DFT results

r2SCAN+rVV10 with HSE06 band edges predicts that 1L-zirconium disulfide/1L-hafnium disulfide (remark: this method failed a lab check: barrier for holes) has a valence band offset ΔE$_v$ (positive if lower in ZrS$_2$) of 0.107 eV.

r2SCAN+rVV10 with HSE06 band edges gives 1L-HfSSe/1L-molybdenum ditelluride (remark: this method failed a lab check: barrier for holes) a valence band offset ΔE$_v$ (positive if lower in HfSSe) of 1.03 eV.

r2SCAN+rVV10 with HSE06 band edges gives 1L-gallium(II) sulfide/1L-hafnium disulfide (remark: this method failed a lab check: barrier for holes) a valence band offset ΔE$_v$ (positive if lower in GaS) of -0.0453 eV.

r2SCAN+rVV10 with HSE06 band edges gives 1L-platinum diselenide/1L-MoSi$_2$N$_4$ (remark: this method failed a lab check: barrier for holes) a valence band offset ΔE$_v$ (positive if lower in PtSe$_2$) of -0.158 eV.

r2SCAN+rVV10 with HSE06 band edges predicts that 1L-tungsten sulfoselenide/1L-molybdenum disulfide (remark: this method failed a lab check: barrier for holes) has a valence band offset ΔE$_v$ (positive if lower in WSeS) of -0.328 eV.

r2SCAN+rVV10 with HSE06 band edges predicts that 1L-HfSeS/1L-Mo$_{0.5}$W$_{0.5}$Te$_2$ (remark: this method failed a lab check: barrier for holes) has a valence band offset ΔE$_v$ (positive if lower in HfSeS) of 1.14 eV.

r2SCAN+rVV10 with HSE06 band edges predicts that 1L-ZrSSe/1L-PtSSe (remark: this method failed a lab check: barrier for holes) has a valence band offset ΔE$_v$ (positive if lower in ZrSSe) of 0.255 eV.

r2SCAN+rVV10 with HSE06 band edges predicts that 1L-In2Se3-tet/1L-gallium(II) sulfide (remark: this method failed a lab check: barrier for holes) has a valence band offset ΔE$_v$ (positive if lower in In$_2$Se$_3$-tet) of -1.33 eV.

r2SCAN+rVV10 with HSE06 band edges predicts that 1L-zirconium disulfide/1L-Mo$_{0.25}$W$_{0.75}$S$_2$ (remark: this method failed a lab check: barrier for holes) has a valence band offset ΔE$_v$ (positive if lower in ZrS$_2$) of 0.990 eV.

r2SCAN+rVV10 with HSE06 band edges gives 1L-titanium nitride bromide/1L-gallium selenide (remark: this method failed a lab check: barrier for holes) a valence band offset ΔE$_v$ (positive if lower in TiNBr) of 0.597 eV.

r2SCAN+rVV10 with HSE06 band edges gives ZrSSe on HfS2 (remark: this method failed a lab check: barrier for holes) a valence band offset ΔE$_v$ (positive if lower in ZrSSe) of -0.553 eV.